Computed values

Mn5C2 (C2/c) was studied in PET-OMat-S (machine-learned potential), where its formation energy equals -0.16 eV/atom.
Within PET-MAD-S 1.6 (machine-learned potential), Ag2ScAsSe4 (Imma) is found to have a formation energy of -0.66 eV/atom.
wurtzite mercuric telluride (P63mc) was studied in GGA-PBEsol, where its formation energy equals -0.16 eV/atom. In experiments on HgTe (F-43m), the formation enthalpy is -7.6 kcal/mol (298 K).
Within PET-OMat-S (machine-learned potential), MnIn2 (P4/mmm) is found to have a formation energy of 0.08 eV/atom.
BaCa2Cd (Cmcm) was studied in HSE, where its formation energy equals -0.17 eV/atom.
Within PET-OMAD-S (machine-learned potential), AgInSb (R3m) is found to have a formation energy of 0.11 eV/atom.
MgAg2SnTe4 (Ama2) was studied in GGA-PBEsol, where its formation energy equals -0.26 eV/atom.
BiRuF6 (R-3) was studied in GGA-PBEsol, where its formation energy equals -1.93 eV/atom.
Within r²SCAN, FeCo5Pd (R3m) (remark: doubtful: it includes the strain energy of another functional's geometry) is found to have a formation energy of 0.06 eV/atom.
SnSi5 (Fmm2) was studied in GGA-PBEsol, where its formation energy equals 0.17 eV/atom.
ordered Zn0.5Cd0.5Sb4 (P-1) was studied in PET-MAD-S 1.6 (machine-learned potential), where its formation energy equals 0.04 eV/atom.
Hf4Fe3Rh (Pmmm) was studied in GGA-PBEsol, where its formation energy equals -0.48 eV/atom.
Ti4FeZn (P4/mmm) was studied in r2SCAN-L (remark: doubtful: it includes the strain energy of another functional's geometry), where its formation energy equals -0.19 eV/atom.
Within HSE, Mg2Co10As3P (C2) (remark: doubtful: it relaxed to a cell whose proportions differ from the given one's by over 8%) is found to have a formation energy of -0.27 eV/atom.
Au2As2SeS (Pc) was studied in TM (remark: doubtful: it includes the strain energy of another functional's geometry), where its formation energy equals -0.03 eV/atom.
Within DFT-LDA, V7Rh (I4/mmm) (remark: doubtful: it includes the strain energy of another functional's geometry) is found to have a formation energy of -0.19 eV/atom.
Within MACE-MPA-0 (machine-learned potential), MgTiP2O8 (C2/m) is found to have a formation energy of -2.72 eV/atom.
Within OFR2, Cu2Ni3Sn2 (C2/m) (remark: doubtful: it includes the strain energy of another functional's geometry) is found to have a formation energy of 0.09 eV/atom.
Within r2SCAN-L, NbAg4 (I4/m) is found to have a formation energy of 0.34 eV/atom.
Within HSE, LaLiF4 (P4/mmm) is found to have a formation energy of -3.82 eV/atom.
Within OFR2, ZrW2SeS5 (Cm) (remark: doubtful: it includes the strain energy of another functional's geometry) is found to have a formation energy of -0.91 eV/atom.
Ca2ZnSn2 (C2/m) was studied in SG4, where its formation energy equals -0.59 eV/atom.
ordered Zr3Ga0.5Al0.5 (P-6m2) was studied in HSE (remark: doubtful: it includes the strain energy of another functional's geometry), where its formation energy equals -0.32 eV/atom.
TlInCuCl2Br2 (Cmmm) was studied in SG4 (remark: doubtful: it includes the strain energy of another functional's geometry), where its formation energy equals -0.63 eV/atom.
C5H3Cl2HgI2Bi (C2/c) was studied in rVV10, where its formation energy equals -0.05 eV/atom.
Within rVV10, WMo2S2Se2Te2 (P3m1) is found to have a formation energy of -0.49 eV/atom.
ordered HgS0.4Te0.6 (I-4m2) was studied in r²SCAN, where its formation energy equals -0.16 eV/atom.
Zr2TiPd2Si3 (Cmc21) was studied in optPBE-vdW (remark: doubtful: it includes the strain energy of another functional's geometry), where its formation energy equals -0.82 eV/atom.
Ga2SiO5 (Pnma) was studied in r²SCAN, where its formation energy equals -2.45 eV/atom.
KTe3 (C2/m) was studied in r²SCAN, where its formation energy equals -0.49 eV/atom.
Mg2AgCl5 (Cmcm) was studied in vdW-DF2, where its formation energy equals -1.77 eV/atom.
Within r²SCAN, Sc4PAsSb2 (P2/m) is found to have a formation energy of -1.36 eV/atom.